Computed values

According to DFT-PBEsol, Al2GaIn2P5 (#160) ([1-100] axis strained uniaxially by +3.6%) (remark: doubtful) has a mean electronic dielectric constant ε∞ of 10.05 and a direction-averaged n(0) of 3.171.